{"compound": "aluminum arsenide", "space_group": "F-43m", "system": "constant hydrostatic P = 4 GPa, tension ∥ [111], other σij relaxed, σ and ε referenced to the state under P alone", "method": "r2SCAN meta-GGA", "length of the most stretched Al–As bond at 0% tensile strain [Å]": 2.419, "length of the most stretched Al–As bond at 1% tensile strain [Å]": 2.430, "length of the most stretched Al–As bond at 2.5% tensile strain [Å]": 2.449, "length of the most stretched Al–As bond at 5% tensile strain [Å]": 2.485, "length of the most stretched Al–As bond at 7.5% tensile strain [Å]": 2.527, "length of the most stretched Al–As bond at 10% tensile strain [Å]": 2.575}